We ran r²SCAN on Ga-site Ti in the core of the 30° Ga-core Shockley partial in GaAs (space group F-43m) (Burgers vector 1/6⟨112⟩, line along ⟨110⟩, glide plane (111), core structure: glide set, with its core atoms paired along the line, one defect per 16.0 Å of line) (remark: not checked against measurements) and found that its Fermi level above the bulk VBM at which the defect at the core changes between charge states +1 and 0 is 0.52 eV and its ε(+1/0) − E_VBM in the bulk is 0.37 eV.
When the selenium vacancy in the zinc core of the 30° Shockley partial in ZnSe (space group F-43m) (Burgers vector 1/6⟨112⟩, line along ⟨110⟩, glide plane (111), core structure: glide set, unreconstructed, one defect per 16.0 Å of line) is calculated with r²SCAN (remark: not checked against measurements), the Fermi level above the bulk VBM at which the defect at the core changes between charge states 0 and -2 is 1.18 eV and the ε(+2/0) − E_VBM in the bulk is 1.04 eV.